* modderite (cobalt arsenide), (010)-oriented surface, slab thickness = 6.9 Å: PBEsol surface energy 1.58 J/m2
* monoclinic GeSi3C4(010) slab (space group Cm, #8), slab thickness = 7.1 Å: PET-OMat-S (machine-learned potential) surface energy 0.96 J/m2
* orthorhombic Mo2GeSi3(010) slab (space group Amm2, #38), slab thickness = 9.1 Å: r²SCAN (remark: doubtful: it includes the strain energy of another functional's geometry) surface energy 2.14 J/m2
* NiSb2 (space group Pnnm), (010) surface, 9.4 Å film: r2SCAN+rVV10 surface energy 1.03 J/m2
* B20 NiSi (space group P213), (001) surface, 6.8 Å film: PET-OMat-S (machine-learned potential) surface energy 0.89 J/m2
* W3Mo (space group R-3m), (0001) surface, 4.6 Å film: PBE surface energy 3.39 J/m2
* trigonal TaWN2(11-20) slab (space group P3m1, #156), slab thickness = 7.7 Å: MACE-MPA-0 (machine-learned potential) surface energy 1.03 J/m2
* orthorhombic TaWMo(010) slab (space group Fmm2, #42), slab thickness = 4.6 Å: EAM (force field) surface energy 2.24 J/m2
* SnSi2N4 (space group P21/m), (010) surface, 4.6 Å film: r²SCAN surface energy 2.37 J/m2
* cubic ZrB12 (zirconium dodecaboride) (space group Fm-3m, #225), (001)-oriented surface, slab thickness = 7.4 Å: MACE-MPA-0 (machine-learned potential) surface energy 3.12 J/m2
* orthorhombic Ta2O5 (tantalum(V) oxide) (space group Cmmm, #65), (110)-oriented surface, slab thickness = 11.1 Å: PBEsol surface energy 0.70 J/m2
* beta-quartz beryllium fluoride(10-11) slab, slab thickness = 13.3 Å: PBE+D3(BJ) (remark: doubtful: it includes the strain energy of another functional's geometry) surface energy 0.66 J/m2
* zincblende boron phosphide(110) slab, slab thickness = 11.2 Å: r2SCAN+D3(BJ) (remark: doubtful: it includes the strain energy of another functional's geometry) surface energy 2.37 J/m2
* tetragonal TaAs (tantalum arsenide) (space group I41md, #109), (100)-oriented surface, slab thickness = 5.2 Å: PBEsol (remark: doubtful: it includes the strain energy of another functional's geometry) surface energy 2.58 J/m2
* rhombohedral Cd5SSe2Te2(11-20) slab (space group R3m, #160), slab thickness = 6.7 Å: PBEsol (remark: doubtful: it includes the strain energy of another functional's geometry) surface energy 0.30 J/m2
* hexagonal HfTi2(11-20) slab (space group P-6m2, #187), slab thickness = 9.3 Å: PW91 (remark: doubtful: it includes the strain energy of another functional's geometry) surface energy 1.99 J/m2
* NbMnP (space group Pnma), (010) surface, 3.6 Å film: SevenNet-0 (machine-learned potential) surface energy 2.18 J/m2
* rutile chromium dioxide(100) slab, slab thickness = 11.1 Å: PET-OMat-S (machine-learned potential) surface energy 1.21 J/m2
* alpha-iron(001) slab, slab thickness = 4.2 Å: SevenNet-l3i5 (machine-learned potential) surface energy 2.14 J/m2; vs measured: Fe (δ, Im-3m): mean surface energy = 2.08 J/m² (at the melting point)
* orthorhombic VCoAg(100) slab (space group Imm2, #44), slab thickness = 6.0 Å: PBE (remark: doubtful) surface energy 1.91 J/m2
* rocksalt tin(II) selenide(110) slab, slab thickness = 6.3 Å: r2SCAN+rVV10 (remark: doubtful: it includes the strain energy of another functional's geometry) surface energy 0.65 J/m2
* MnNiAgGa (space group P4mm), (110) surface, 6.1 Å film: PBE surface energy 1.16 J/m2
* monoclinic Mg2Ge3O8(100) slab (space group C2/m, #12), slab thickness = 14.6 Å: rigid-ion Morse (force field) surface energy 0.94 J/m2
* orthorhombic TiSnO4(010) slab (space group Cmmm, #65), slab thickness = 6.7 Å: LDA surface energy 0.82 J/m2
* tetragonal diiron arsenide(100) slab, slab thickness = 5.5 Å: MACE-MPA-0 (machine-learned potential) surface energy 1.37 J/m2
* w-boron nitride(10-10) slab (space group P63mc, #186), slab thickness = 8.9 Å: PET-OMAD-S (machine-learned potential) surface energy 2.27 J/m2
* Ba2N (space group R-3m), (11-20) surface, 5.9 Å film: LDA surface energy 0.70 J/m2
* tetragonal Co2NiCu(100) slab (space group I4/mmm, #139), slab thickness = 5.1 Å: PBEsol surface energy 2.58 J/m2
* tetragonal ZrGeO4 (zirconium germanate) (space group I41/a, #88), (001)-oriented surface, slab thickness = 5.3 Å: r²SCAN surface energy 1.11 J/m2
* orthorhombic TiTaCoAl3(010) slab (space group Amm2, #38), slab thickness = 7.5 Å: LDA (remark: doubtful: it includes the strain energy of another functional's geometry) surface energy 2.14 J/m2
* wurtzite CdSe (space group P63mc), (11-20) surface, 6.4 Å film: PBE (remark: doubtful: it includes the strain energy of another functional's geometry) surface energy 0.25 J/m2
* rhombohedral bismuth(11-20) slab (space group R-3m, #166), slab thickness = 4.5 Å: PBEsol surface energy 0.33 J/m2; vs measured: Bi (phase not stated): mean surface energy = 0.55 J/m² (523 K)